DFT results

[optB88-vdW//r2SCAN+rVV10] amorphous Si3N4 with surface densities of 4.3 NH2 and 4.3 NH per nm², reaction N-H* + TaCl5 → N-TaCl4* + HCl, lateral cell area: 1.16 nm² (remark: r2SCAN+rVV10 missed its lab check on barriers; includes a surface proton's move; its edge-sharing tetrahedra may be unusually reactive; one patch of a glass that a learned potential made; the slab has a lower form): reaction barrier from the adsorbed state = 0.97 eV
[r2SCAN-D4//ωB97X-D3(BJ)] cleavage of the WOCl4–AsH3 bond in gas-phase WOCl4(AsH3) (remark: not checked against measurements): dissociation energy at 0 K = 0.27 eV